* RuNbO4 (No. 12), spin polarization neglected: r2SCAN calculated bandgap energy 0.00 eV